First-principles data

At the DD-PBE0 on HSE06 geometries level, the Al-vacancy pair (AlLa–VO) in hexagonal La₂O₃ (space group #164) (charge +1, spin 1/2, on the O site with 6 La at a mean 2.73 Å, about Cs symmetry, nucleus: La with 7 O at 2.38 to 2.70 Å, 6.15 Å from the atom with the most spin) shows a net spin within the atom's Voronoi cell of 0.001 electrons.
According to r2SCAN on HSE06 geometries, the Be-S pair (BeSi–SC) in 4H-CSi (space group #186) (4H polytype, charge +1, spin 1/2, on the hexagonal site of Si and the quasi-cubic site of C, about C1 symmetry, nucleus: C with 3 Si at 1.87 Å and 1 Be at 2.08 Å, with the most spin) has a net spin within the atom's Voronoi cell of 0.390 electrons.
At the HSE level, a Ta substitutional on Hf (TaHf) in ferroelectric orthorhombic HfO₂ (charge -1, spin 1, about C1 symmetry, nucleus: Hf with 7 O at 2.05 to 2.23 Å, 3.42 Å from the atom with the most spin, mean of 2 alike) (remark: the electron may be partly the host's own) shows a net spin within the atom's Voronoi cell of 0.011 electrons and a d-projected spin magnetization within the atom's PAW sphere of 0.010 electrons.
At the r2SCAN on HSE06 geometries level, a W substitutional (WSi) in diamond cubic Si (space group #227) (charge -1, spin 1/2, about D2d symmetry, nucleus: Si with 4 Si at 2.35 to 2.36 Å, 5.95 Å from the atom with the most spin, mean of 4 alike) shows a net spin within the atom's Voronoi cell of 0.004 electrons.
At the PBEsol on HSE06 geometries level, the B-H pair (B_In–Hᵢ) in zinc-blende InP (space group #216) (charge 0, spin 1/2, about C3v symmetry, nucleus: In with 4 P at 2.55 to 2.56 Å, 6.29 Å from the atom with the most spin, mean of 3 alike) (remark: this charge is never the stable one) shows a net spin within the atom's Voronoi cell of 0.007 electrons.
According to HSE, F on O's site next to Ge on Y's site in cubic Y2O3 (space group Ia-3) (charge -1, spin 1/2, on the Y site with 6 O at a mean 2.28 Å, about C1 symmetry, nucleus: Y with 6 O at 2.28 to 2.32 Å, 3.29 Å from the atom with the most spin) has a net spin within the atom's Voronoi cell of 0.051 electrons, a s contribution to the site's PAW-sphere spin magnetisation of 0.001 electrons, a PAW-sphere p spin population of the atom of 0.005 electrons, a d-projected spin magnetization within the atom's PAW sphere of 0.034 electrons and a f-electron spin density integrated over the atomic PAW sphere of 0.003 electrons.
According to DD-PBE0 on HSE06 geometries, the Ti-Y pair (TiHf–YZr) in HfO₄Zr (space group #7) (polar orthorhombic phase, Hf and Zr in alternate (001) planes, charge 0, spin 1/2, about C1 symmetry, nucleus: Zr with 7 O at 1.98 to 2.29 Å, 3.15 Å from the atom with the most spin) (remark: a lower, rearranged state exists) has a net spin within the atom's Voronoi cell of -0.006 electrons.
According to r2SCAN on HSE06 geometries, the N-S pair (NP–SP) in zinc-blende GaP (charge 0, spin 1/2, about Cs symmetry, nucleus: Ga with 1 N at 2.03 Å and 3 P at 2.39 to 2.42 Å, 3.28 Å from the atom with the most spin, mean of 2 alike) (remark: this charge is never the stable one) has a net spin within the atom's Voronoi cell of 0.033 electrons.
At the HSE level, the Mg-Ta pair (MgZr–TaZr) in m-O₂Zr (charge -2, spin 1/2, about C1 symmetry, nucleus: Zr with 7 O at 2.07 to 2.26 Å, 3.47 Å from the atom with the most spin) shows a net spin within the atom's Voronoi cell of 0.014 electrons, a s contribution to the site's PAW-sphere spin magnetisation of 0.002 electrons and a d-projected spin magnetization within the atom's PAW sphere of 0.010 electrons.
According to HSE, Hg on Sn's site in rutile SnO2 (space group P42/mnm) (charge 0, spin 1, about D2h symmetry, nucleus: Sn with 6 O at 2.05 to 2.07 Å, 3.75 Å from the atom with the most spin, mean of 4 alike) has a net spin within the atom's Voronoi cell of 0.000 electrons, a s contribution to the site's PAW-sphere spin magnetisation of -0.002 electrons, a PAW-sphere p spin population of the atom of -0.001 electrons, a d-projected spin magnetization within the atom's PAW sphere of 0.003 electrons and a f-electron spin density integrated over the atomic PAW sphere of 0.001 electrons.
At the DD-PBE0 on HSE06 geometries level, an Au substitutional (AuGe) in diamond-cubic Ge (at the measured lattice, charge -2, spin 1/2, about Cs symmetry, nucleus: Ge with 3 Ge at 2.41 to 2.46 Å and 1 Au at 2.42 Å, 3.89 Å from the atom with the most spin, mean of 2 alike) (remark: sensitive to the k-mesh) shows a net spin within the atom's Voronoi cell of 0.046 electrons.
At the HSE level, the Ti-Y pair (TiAl–YAl) in wurtzite AlN (charge -1, spin 1, about Cs symmetry, nucleus: Y with 5 N at 2.12 to 2.80 Å, part of the defect, 3.11 Å from the atom with the most spin) shows a net spin within the atom's Voronoi cell of 0.056 electrons, a PAW-sphere p spin population of the atom of 0.006 electrons, a d-projected spin magnetization within the atom's PAW sphere of 0.048 electrons and a f-electron spin density integrated over the atomic PAW sphere of 0.005 electrons.
According to PBEsol on HSE06 geometries, Ni on Hf's site in HfSiO4 (space group I41/amd) (charge 0, spin 1, about C1 symmetry, nucleus: Hf with 8 O at 2.08 to 2.29 Å, 3.28 Å from the atom with the most spin) has a net spin within the atom's Voronoi cell of 0.001 electrons.
According to DD-PBE0 on HSE06 geometries, the B-Ge pair (BSi–GeSi) in beta-N₄Si₃ (charge 0, spin 1/2, about Cs symmetry, nucleus: Si with 4 N at 1.72 to 1.74 Å, 3.5 Å from the atom with the most spin, mean of 2 alike) has a net spin within the atom's Voronoi cell of 0.000 electrons.
According to r2SCAN on HSE06 geometries, the Al-Mg pair (AlC–MgC) in diamond (C) (charge +1, spin 1, about C3v symmetry, nucleus: C with 4 C at 1.51 to 1.55 Å, 1.51 Å from the atom with the most spin, mean of 6 alike) has a net spin within the atom's Voronoi cell of 0.011 electrons.
According to DD-PBE0 on HSE06 geometries, the Hf-P pair (HfGe–PGe) in alpha-quartz GeO₂ (space group #152) (charge 0, spin 1/2, about C1 symmetry, nucleus: P with 4 O at 1.53 to 1.56 Å, part of the defect, 3.55 Å from the atom with the most spin) (remark: this charge is never the stable one) has a net spin within the atom's Voronoi cell of 0.002 electrons.
According to r2SCAN on HSE06 geometries, Rh on Ga's site in InGaZnO4 (space group P2/m) (Ga and Zn ordered in rows, charge -1, spin 1/2, about Cs symmetry, nucleus: Zn with 4 O at 1.95 to 1.99 Å, 3.14 Å from the atom with the most spin, mean of 2 alike) has a net spin within the atom's Voronoi cell of 0.014 electrons.